Simulation summary

According to PBEsol, trigonal PuTa2Rh9 [No. 164] (remark: doubtful: the cells may be in different spin or electronic states, so their differences needn't come from the stated change) has a mixing enthalpy with respect to Pm-3m PuRh3 and Pm-3m TaRh3 of -57.43 meV/atom.
According to optB88-vdW, a neutral O vacancy (site 4 of 4) in orthorhombic WTi2IrO8 [No. 35] (24-atom supercell, referenced to the pure elements) (remark: doubtful: it includes the strain energy of another functional's geometry) has a defect formation enthalpy ΔH_f of 4.72 eV.
According to PET-OMat-S (machine-learned potential), orthorhombic Ca6Pt5Ag [No. 65] (remark: without LO-TO splitting) has a highest phonon wavenumber at q = 0 (without LO–TO splitting) of 246 cm^-1.
At the TM level, orthorhombic Sr2Ag4BiSb3 [No. 21] shows an electronic DOS in a window of about ±0.4 eV centered on the Fermi energy of 0.247 states/eV per atom.
According to r2SCAN, monoclinic W3O8 [No. 13] has an electronic DOS in a window of about ±0.4 eV centered on the Fermi energy of 0.407 states/eV per atom.
According to HSE06, Mn substituting for Zr in rock-salt ZrC [Fm-3m] (1 in 16) (remark: doubtful: it includes the strain energy of another functional's geometry) has an energy of substitution of 4.31 eV.
According to PET-OMat-S (machine-learned potential), Cd6MgMnS4Se4 [P2/m] has a bulk modulus of 64 GPa.
According to PET-OMat-S (machine-learned potential), tetragonal La2Cr2CSi2 [No. 139] has a volume per atom of 19.1 A^3/atom.
At the r²SCAN-L level, a (1 1 0)-oriented surface of tetragonal Pd2Al [No. 139] (film thickness 14.5 Å) shows a vacuum work function of 4.65 eV.
According to r2SCAN, a (11-20)-oriented surface of rhombohedral Ba2IrNiZn6 [No. 166] (film thickness 6.6 Å) has a surface energy of 0.99 J/m^2.
According to r²SCAN+rVV10, a Hf dopant on a Lu site in trigonal KLi2LuSb2 [No. 164] (1/4 substitution) has a total spin magnetic moment of the cell of 0.997 μ_B and a largest on-site spin moment of 0.474 μ_B.
According to HISS, a (0 1 0)-oriented surface of monoclinic AgH3NBr [No. 11] (film thickness 8.9 Å) has an E_vac − E_VBM of 6.42 eV.
According to SCAN+rVV10, monoclinic HgPtCl6 [No. 12] has an E_f of -0.69 eV/atom.
According to LDA, a (1 1 0)-oriented surface of tetragonal Pd8Sn [No. 139] (film thickness 17.6 Å) has an electronic DOS in a window of about ±0.2 eV centered on the Fermi energy of 1.156 states/eV per atom.
According to HSE12, a Cd dopant on a Pd site (6-fold site) in hexagonal BaPd5 [No. 191] (1/30 substitution) has an electronic DOS in a window of about ±0.4 eV centered on the Fermi energy of 0.489 states/eV per atom.
According to PBEsol, a (0 0 1)-oriented surface of rutile VO2 [No. 136] (film thickness 7.0 Å) has an electronic DOS in a window of about ±0.2 eV centered on the Fermi energy of 0.477 states/eV per atom, a degree of spin polarisation around E_F of 79.71 % and a largest on-site spin moment of 0.679 μ_B.